| formula | space group | case | theory | remark | result |
|---|---|---|---|---|---|
| cubic InP | #216 | Mg dopant on an In site paired with a vacancy on the P sublattice, charge +1, spin 1/2, about C3v symmetry, nucleus: P with 4 In at 2.55 to 2.56 Å, 6.31 Å from the atom with the most spin, mean of 6 alike | HSE | this charge is never the stable one | net spin on the atom (in its Voronoi cell) 0.004 electrons; net s spin on the atom (in its PAW sphere) 0.001 electrons; net p spin on the atom (in its PAW sphere) 0.002 electrons |
| zircon-type HfSiO4 | - | Si on the Hf site paired with Si on the Hf site, charge +1, spin 1/2, about C1 symmetry, nucleus: Si with 4 O at 1.60 to 1.71 Å, part of the defect, 7.07 Å from the atom with the most spin | DD-PBE0 on HSE06 geometries | - | net spin on the atom (in its Voronoi cell) 0.000 electrons |